Computed values

Within ωB97M-V//ωB97X-D3(BJ), gaseous YCl2(OiPr) (name: dichloro(isopropoxo)yttrium) (remark: not checked against measurements) is found to have a vertical ionisation energy (VIE) of 10.24 eV, an adiabatic IE of 9.41 eV, a vertical electron affinity of 0.83 eV, an adiabatic electron affinity E_ea of 1.00 eV and a VDE (anion) of 1.21 eV. Within CCSD(T)//ωB97X-D3(BJ), gaseous Ni(CO)2(NH3) (name: amminedicarbonylnickel) (remark: not checked against measurements; a large triples correction) is found to have a vertical ionisation energy (VIE) of 7.44 eV and an adiabatic IE of 7.00 eV. gaseous SiH3(SMe) (name: (methanethiolato)silane) was studied in ωB97M-V//ωB97X-D3(BJ) (remark: not checked against measurements), where its vertical ionisation energy (VIE) equals 9.21 eV and its adiabatic IE equals 8.92 eV. gaseous SH(NMe2) (name: (dimethylamido)hydridosulfur) was studied in CCSD(T)//ωB97X-D3(BJ) (remark: not checked against measurements), where its vertical ionisation energy (VIE) equals 9.18 eV, its adiabatic IE equals 7.85 eV, its adiabatic electron affinity (optimised anion fragmented but still loosely held together) equals 0.11 eV and its E(neutral) − E(anion) at the optimised anion geometry (weakly bound fragments) equals 2.68 eV. gaseous MoCl4(OtBu) (name: (tert-butoxo)tetrachloromolybdenum) was studied in PBE0-D3(BJ)//ωB97X-D3(BJ) (remark: not checked against measurements), where its vertical ionisation energy (VIE) equals 8.58 eV, its adiabatic ionization potential with rearrangement of the cation equals 8.08 eV, its vertical electron affinity equals 2.36 eV, its adiabatic electron affinity E_ea equals 3.35 eV and its VDE (anion) equals 3.73 eV. gaseous TaOI2 (name: diiodooxotantalum) was studied in r2SCAN-D4//ωB97X-D3(BJ) (remark: not checked against measurements), where its vertical ionisation energy (VIE) equals 8.52 eV and its adiabatic IE equals 8.15 eV. Within r2SCAN-D4//ωB97X-D3(BJ), gaseous TiCl(NMe2)2 (name: chlorobis(dimethylamido)titanium) (remark: not checked against measurements) is found to have a vertical ionisation energy (VIE) of 6.39 eV, an adiabatic IE of 6.29 eV and a vertical electron affinity of 0.10 eV. Within B2GP-PLYP-D3(BJ)//ωB97X-D3(BJ), gaseous ZnMeCl (name: chloro(methyl)zinc) is found to have a vertical ionisation energy (VIE) of 10.94 eV. Within PBE0-D3(BJ)//ωB97X-D3(BJ), gaseous SnHMe3 (name: hydridotrimethyltin) (remark: not checked against measurements) is found to have a vertical ionisation energy (VIE) of 9.65 eV and an adiabatic IE of 8.75 eV. Within r2SCAN-D4//ωB97X-D3(BJ), gaseous MoF(OH) (name: fluoro(hydroxo)molybdenum) (remark: not checked against measurements) is found to have a vertical ionisation energy (VIE) of 8.34 eV, an adiabatic IE of 7.82 eV and a vertical electron affinity of 0.57 eV. Within ωB97M-V//ωB97X-D3(BJ), gaseous TeCl(OEt) (name: chloro(ethoxo)tellurium) (remark: not checked against measurements) is found to have a vertical ionisation energy (VIE) of 8.48 eV, an adiabatic IE of 8.23 eV, a vertical electron affinity of 0.41 eV, an adiabatic electron affinity E_ea of 1.95 eV and a VDE (anion) of 3.38 eV. Within r2SCAN-D4//ωB97X-D3(BJ), gaseous Sn(CH2SiMe3)Cl3 (name: trichloro(trimethylsilylmethyl)tin) (remark: not checked against measurements) is found to have a vertical ionisation energy (VIE) of 9.68 eV, a vertical electron affinity of 0.41 eV, an adiabatic electron affinity E_ea of 1.89 eV and a VDE (anion) of 3.24 eV. Within ωB97M-V//ωB97X-D3(BJ), gaseous TaCl4(StBu) (name: (tert-butanethiolato)tetrachlorotantalum) (remark: not checked against measurements) is found to have a vertical ionisation energy (VIE) of 9.67 eV, an adiabatic IE of 8.50 eV, a vertical electron affinity of 2.41 eV, an adiabatic electron affinity E_ea of 2.68 eV and a VDE (anion) of 2.91 eV. Within PBE0-D3(BJ)//ωB97X-D3(BJ), gaseous ZnH(NHtBu) (name: (tert-butylamido)hydridozinc) (remark: not checked against measurements) is found to have a vertical ionisation energy (VIE) of 7.89 eV and an adiabatic IE of 7.69 eV. gaseous AlH(OH) (name: hydrido(hydroxo)aluminium) was studied in CCSD(T)//ωB97X-D3(BJ) (remark: not checked against measurements), where its vertical ionisation energy (VIE) equals 7.88 eV, its adiabatic IE equals 7.05 eV, its vertical electron affinity equals 0.84 eV, its adiabatic electron affinity E_ea equals 1.10 eV and its VDE (anion) equals 1.49 eV. gaseous ZnMe(tBu) (name: (tert-butyl)(methyl)zinc) was studied in PBE0-D3(BJ)//ωB97X-D3(BJ), where its vertical ionisation energy (VIE) equals 8.16 eV. gaseous ZrOCl (name: chlorooxozirconium) was studied in r2SCAN-D4//ωB97X-D3(BJ) (remark: not checked against measurements), where its vertical ionisation energy (VIE) equals 7.27 eV, its adiabatic IE equals 7.21 eV, its vertical electron affinity equals 1.38 eV, its adiabatic electron affinity E_ea equals 1.46 eV and its VDE (anion) equals 1.50 eV. gaseous ZnEt2(NHMe2) (name: (dimethylamine)diethylzinc) was studied in ωB97M-V//ωB97X-D3(BJ) (remark: not checked against measurements), where its vertical ionisation energy (VIE) equals 7.94 eV and its adiabatic IE equals 7.07 eV. Within ωB97M-V//ωB97X-D3(BJ), gaseous Si2 (name: disilicon) (remark: not checked against measurements) is found to have a vertical ionisation energy (VIE) of 7.83 eV, a vertical electron affinity of 1.87 eV and a VDE (anion) of 1.96 eV. Within PBE0-D3(BJ)//ωB97X-D3(BJ), gaseous In(NCO)2 (name: bis(isocyanato)indium) (remark: not checked against measurements) is found to have a vertical ionisation energy (VIE) of 8.99 eV, an adiabatic IE of 8.13 eV, a vertical electron affinity of 2.81 eV, an adiabatic electron affinity E_ea of 3.44 eV and a VDE (anion) of 3.93 eV. Within CCSD(T)//ωB97X-D3(BJ), gaseous SrMe (name: methylstrontium) (remark: not checked against measurements) is found to have a vertical ionisation energy (VIE) of 5.18 eV, an adiabatic IE of 5.17 eV, a vertical electron affinity of 0.94 eV, an adiabatic electron affinity E_ea of 0.98 eV and a VDE (anion) of 0.97 eV. gaseous CrI2 (name: chromium diiodide) was studied in r2SCAN-D4//ωB97X-D3(BJ) (remark: not checked against measurements), where its vertical ionisation energy (VIE) equals 8.43 eV, its adiabatic ionization potential with rearrangement of the cation equals 8.90 eV and its adiabatic electron affinity E_ea equals 2.91 eV. Within ωB97M-V//ωB97X-D3(BJ), gaseous Ti(SiH3)Cl3 (name: trichloro(silyl)titanium) (remark: not checked against measurements) is found to have a vertical ionisation energy (VIE) of 9.78 eV, an adiabatic ionization potential with rearrangement of the cation of 7.64 eV, a vertical electron affinity of 2.21 eV, an adiabatic electron affinity E_ea of 2.83 eV and a VDE (anion) of 3.26 eV. Within r2SCAN-D4//ωB97X-D3(BJ), gaseous triazole (name: 1,2,4-triazole) (remark: this method's mean absolute error is over its lab check's limit) is found to have a vertical ionisation energy (VIE) of 10.26 eV. Within ωB97M-V//ωB97X-D3(BJ), gaseous ZnMe2(NCMe) (name: (acetonitrile)dimethylzinc) (remark: not checked against measurements) is found to have a vertical ionisation energy (VIE) of 8.57 eV and an adiabatic IE of 7.56 eV. gaseous In(SiH3)2 (name: bis(silyl)indium) was studied in PBE0-D3(BJ)//ωB97X-D3(BJ) (remark: not checked against measurements), where its vertical ionisation energy (VIE) equals 6.89 eV, its adiabatic IE equals 6.05 eV, its vertical electron affinity equals 1.23 eV, its adiabatic electron affinity E_ea equals 1.95 eV and its VDE (anion) equals 2.41 eV. gaseous InBr2I (name: dibromoiodoindium) was studied in PBE0-D3(BJ)//ωB97X-D3(BJ) (remark: not checked against measurements), where its vertical ionisation energy (VIE) equals 9.85 eV, its adiabatic IE equals 9.56 eV and its adiabatic electron affinity E_ea equals 2.45 eV. gaseous VOBr3 (name: tribromooxovanadium) was studied in CCSD(T)//ωB97X-D3(BJ) (remark: not checked against measurements; spin-contaminated), where its vertical ionisation energy (VIE) equals 10.70 eV. Within B2GP-PLYP-D3(BJ)//ωB97X-D3(BJ), gaseous SnH3(SiMe3) (name: trihydrido(trimethylsilyl)tin) (remark: not checked against measurements) is found to have a vertical ionisation energy (VIE) of 9.11 eV and an adiabatic IE of 8.17 eV. gaseous pyrazine was studied in CCSD(T)//ωB97X-D3(BJ), where its vertical ionisation energy (VIE) equals 9.68 eV and its adiabatic IE equals 9.31 eV. gaseous AlF2(NH2) (name: amidodifluoroaluminium) was studied in ωB97M-V//ωB97X-D3(BJ), where its vertical ionisation energy (VIE) equals 10.80 eV. Within B2GP-PLYP-D3(BJ)//ωB97X-D3(BJ), gaseous ScCl2(NCO) (name: dichloro(isocyanato)scandium) (remark: not checked against measurements) is found to have a vertical ionisation energy (VIE) of 11.24 eV, an adiabatic IE of 10.76 eV, a vertical electron affinity of 1.53 eV, an adiabatic electron affinity E_ea of 1.81 eV and a VDE (anion) of 2.14 eV.